## SrCeGd₁₁Cu₃O₂₄ (011̄) surface (P1)
DFT-r2SCAN results
γ_surf: 0.8 J/m²

## SrCa2AlO4F (I4/mcm), (101) surface
DFT-r2SCAN results
γ_surf: 1.1 J/m²

## Bi₂Mg₁₆Cd₇Te₂₃ (P1)
HSEsol results
calculated band gap Eg: 1.4 eV

## 2H-gallium(II) sulfide
DFT-HSE06 results
calculated band gap Eg: 2.3 eV
lab value: band gap 2.5 eV

## CsBO₂ (cesium metaborate) (P4₁2₁2)
r2SCAN+rVV10 results
remark: with most of the surface rearranged
equilibrium crystal shape (ECS) elongation: 1
weighted surface energy of the Wulff shape: 0.42 J/m²

## Zn2Mn3O8 (P63mc)
DFT-HSE06 results
calculated band gap Eg: 3.0 eV

## Ti₂TaC₃ (P4/nmm)
DFT-r2SCAN results
magnetic moment: 0.0 μB/atom

## Li₂Mg₃Ti₅O₃N₅F₂ (P4/mmm)
DFT-r2SCAN results
cell volume per atom: 9 Å³/atom